Calculated properties

## Y3MgAu3In2 (Amm2)
r²SCAN results
CIELAB lightness L*: 79
CIELAB red-green coordinate a*: 2
b* value: 4
CIELAB chroma: 4

## Hf2TiIn3 (Cmmm)
r²SCAN results
per-atom electron population of the occupied Hf(5d) states: 3.2
occupied Hf 5d band center relative to the Fermi level: -1.84 eV
per-atom electron population of the occupied Ti(3d) states: 2.8
occupied Ti 3d band center relative to the Fermi level: -1.34 eV
per-atom electron population of the occupied In(5s) states: 1.0
occupied In 5s band center relative to the Fermi level: -6.39 eV

## C5H3ClCuN2O2 (Pbcm)
r2SCAN+rVV10 results
Bader volume averaged over Cu sites: 9.6 Å3
Bader volume averaged over C sites: 8.4 Å3
Bader volume averaged over O sites: 15.8 Å3
Bader volume averaged over N sites: 12.5 Å3
Bader volume averaged over H sites: 5.7 Å3
Bader volume averaged over Cl sites: 31.9 Å3

## Y8CuAg2 (Cm)
r²SCAN results
ρ × λ (worst axis): 55.2 ×10⁻¹⁶ Ω m²
degree of transport spin polarisation: 3 %

## Li₂MgRhO₄ (P2/m, monoclinic)
r²SCAN results
CIELAB lightness L*: 44
CIELAB red-green coordinate a*: 8
b* value: -9
CIELAB chroma: 11

## LuHCl2 (P63/mmc)
r2SCAN+rVV10 results
electric field gradient V_zz at Lu: 13.3 ×10²¹ V/m²
asymmetry parameter of the electric field gradient at Lu: 0.00
magnitude of e²qQ/h at the Lu site: 1126 MHz
highest NQR transition frequency for Lu: 241 MHz
electric field gradient V_zz at H: -0.63 ×10²¹ V/m²
asymmetry parameter of the electric field gradient at H: 0.00

## Na₂MoS₄ (P2₁/m, monoclinic)
r2SCAN+rVV10 results
nearest-neighbour Mo–S distance: 2.17 Å
nearest-neighbour Na–S distance: 2.87 Å

## RbNa₃S₂ (C2/m, monoclinic)
r2SCAN+rVV10 results
conduction-band density-of-states effective mass: 0.35 m_e
effective density of states in the conduction band at room temperature: 5.2e+18 cm^-3
energy separation to the next conduction band: 1.35 eV
hole effective mass m_p*: 3.3 m_e
hole DOS mass m_dh: 9.4 m_e
valence band effective density of states N_v at room temperature: 7.2e+20 cm^-3